Computed values

compound	space group	system	theory	remark	result
zirconium silicate	I4_1/amd, No. 141	C incorporated on the O sublattice (C_{O})	r2SCAN meta-GGA	the spin is unsure; this charge state isn't settled	C local moment for q = +1 (PAW sphere) 0.43 μ_B; C local moment for q = 0 (PAW sphere) 0.78 μ_B; C local moment for q = -1 (PAW sphere) 0.36 μ_B
MgZn7Se8	F-43m	C on Se's site, an ordered alloy, on the 16e site with 3 Zn + 1 Mg neighbours at a mean 2.47 Å	r2SCAN meta-GGA	the spin is unsure	C local moment for q = -1 (PAW sphere) 0.35 μ_B